{"compound": "melt-quenched amorphous Sb31Se69", "method": "r2SCAN+rVV10", "remark": "a learned potential made the glass", "vibrational specific heat (harmonic, T = 100 K) [J/(g K)]": 0.207, "vibrational specific heat (harmonic, T = 150 K) [J/(g K)]": 0.237, "vibrational specific heat (harmonic, T = 200 K) [J/(g K)]": 0.250, "vibrational specific heat (harmonic, T = 250 K) [J/(g K)]": 0.257, "vibrational specific heat (harmonic, T = 300 K) [J/(g K)]": 0.261, "vibrational specific heat (harmonic, T = 400 K) [J/(g K)]": 0.265}
{"compound": "melt-quenched amorphous (ZrO2)0.5(TiO2)0.3(PbO)0.2", "method": "r2SCAN+rVV10", "remark": "a learned potential made the glass", "vibrational specific heat (harmonic, T = 500 K) [J/(g K)]": 0.483, "vibrational specific heat (harmonic, T = 600 K) [J/(g K)]": 0.498}
{"compound": "melt-quenched amorphous (TiO2)0.39(HfO2)0.37(ZrO2)0.24", "method": "r2SCAN+rVV10", "remark": "a learned potential made the glass", "vibrational specific heat (harmonic, T = 100 K) [J/(g K)]": 0.154, "vibrational specific heat (harmonic, T = 150 K) [J/(g K)]": 0.241, "vibrational specific heat (harmonic, T = 200 K) [J/(g K)]": 0.310, "vibrational specific heat (harmonic, T = 250 K) [J/(g K)]": 0.363, "vibrational specific heat (harmonic, T = 300 K) [J/(g K)]": 0.401, "vibrational specific heat (harmonic, T = 400 K) [J/(g K)]": 0.450}
{"compound": "melt-quenched amorphous (ZrO2)0.92(HfO2)0.08", "method": "r2SCAN+rVV10", "remark": "a learned potential made the glass", "vibrational specific heat (harmonic, T = 500 K) [J/(g K)]": 0.515, "vibrational specific heat (harmonic, T = 600 K) [J/(g K)]": 0.531}
{"compound": "amorphous W79Ta21", "method": "r2SCAN meta-GGA", "remark": "a learned potential made the glass; some cells are partly ordered", "vibrational specific heat (harmonic, T = 500 K) [J/(g K)]": 0.134, "vibrational specific heat (harmonic, T = 600 K) [J/(g K)]": 0.135}
{"compound": "melt-quenched amorphous C55Si27N11H7 (mass density 2.098 g cm⁻³)", "method": "r2SCAN+rVV10", "remark": "a learned potential made the glass", "vibrational specific heat (harmonic, T = 100 K) [J/(g K)]": 0.209, "vibrational specific heat (harmonic, T = 150 K) [J/(g K)]": 0.380, "vibrational specific heat (harmonic, T = 200 K) [J/(g K)]": 0.540, "vibrational specific heat (harmonic, T = 250 K) [J/(g K)]": 0.681, "vibrational specific heat (harmonic, T = 300 K) [J/(g K)]": 0.802, "vibrational specific heat (harmonic, T = 400 K) [J/(g K)]": 0.990}
{"compound": "melt-quenched amorphous Si30B15N55 (at.%, mass density 2.854 g cm⁻³)", "method": "r2SCAN+rVV10", "remark": "a learned potential made the glass", "vibrational specific heat (harmonic, T = 100 K) [J/(g K)]": 0.153, "vibrational specific heat (harmonic, T = 150 K) [J/(g K)]": 0.309, "vibrational specific heat (harmonic, T = 200 K) [J/(g K)]": 0.463, "vibrational specific heat (harmonic, T = 250 K) [J/(g K)]": 0.603, "vibrational specific heat (harmonic, T = 300 K) [J/(g K)]": 0.724, "vibrational specific heat (harmonic, T = 400 K) [J/(g K)]": 0.913}
{"compound": "melt-quenched amorphous (Al2O3)0.6(HfO2)0.16(ZrO2)0.16(SiO2)0.08", "method": "r2SCAN+rVV10", "remark": "a learned potential made the glass", "vibrational specific heat (harmonic, T = 500 K) [J/(g K)]": 0.740, "vibrational specific heat (harmonic, T = 600 K) [J/(g K)]": 0.777}
{"compound": "a-Fe76Hf16Cr8", "method": "r2SCAN meta-GGA", "remark": "a learned potential made the glass", "vibrational specific heat (harmonic, T = 500 K) [J/(g K)]": 0.324, "vibrational specific heat (harmonic, T = 600 K) [J/(g K)]": 0.326}
{"compound": "amorphous Hf70Sr30 oxide", "method": "r2SCAN+rVV10", "remark": "a learned potential made the glass", "vibrational specific heat (harmonic, T = 100 K) [J/(g K)]": 0.137, "vibrational specific heat (harmonic, T = 150 K) [J/(g K)]": 0.196, "vibrational specific heat (harmonic, T = 200 K) [J/(g K)]": 0.241, "vibrational specific heat (harmonic, T = 250 K) [J/(g K)]": 0.273, "vibrational specific heat (harmonic, T = 300 K) [J/(g K)]": 0.297, "vibrational specific heat (harmonic, T = 400 K) [J/(g K)]": 0.326}
{"compound": "melt-quenched amorphous (La2O3)0.331(Ta2O5)0.244(GeO2)0.425", "method": "r2SCAN+rVV10", "remark": "a learned potential made the glass", "vibrational specific heat (harmonic, T = 100 K) [J/(g K)]": 0.160, "vibrational specific heat (harmonic, T = 150 K) [J/(g K)]": 0.226, "vibrational specific heat (harmonic, T = 200 K) [J/(g K)]": 0.276, "vibrational specific heat (harmonic, T = 250 K) [J/(g K)]": 0.313, "vibrational specific heat (harmonic, T = 300 K) [J/(g K)]": 0.340, "vibrational specific heat (harmonic, T = 400 K) [J/(g K)]": 0.376}
{"compound": "amorphous Ge44Si23Te20Se13", "method": "r2SCAN+rVV10", "remark": "a learned potential made the glass", "vibrational specific heat (harmonic, T = 500 K) [J/(g K)]": 0.326, "vibrational specific heat (harmonic, T = 600 K) [J/(g K)]": 0.329}